| Formula | Case | Method | Remark | Average ICOHP per intact Si–N backbond prior to modification, for raised surface Si coordinated to 2 added Cl [eV] | Average ICOHP of the intact Si–N back bonds after modification for a lifted surface Si atom bonded to 2 added Cl [eV] |
|---|---|---|---|---|---|
| rearranged bare β-Si<sub>3</sub>N<sub>4</sub>(0001) after chlorine adsorption to a coverage of 9.3 nm⁻² | periodic surface cell, 1.50 nm² in area | r2SCAN+rVV10 | a rebuilt layer, which a real surface needn't reach; from a provisional projection | -9.89 | -7.90 |